{"formula": "SrCu4Sb2", "sg": "R-3m, No. 166", "xc": "r2SCAN", "calculated band gap with spin-orbit coupling [eV]": 0.00}
{"formula": "ordered SnAs0.5P0.5", "sg": "Amm2, No. 38", "xc": "HSE06", "calculated band gap with spin-orbit coupling [eV]": 0.00}
{"formula": "Ti5NbPt2", "sg": "P-4m2, No. 115", "xc": "r2SCAN", "calculated band gap with spin-orbit coupling [eV]": 0.00}
{"formula": "HfZr2Ni2Pd2As4", "sg": "Pm", "xc": "r2SCAN", "calculated band gap with spin-orbit coupling [eV]": 0.00}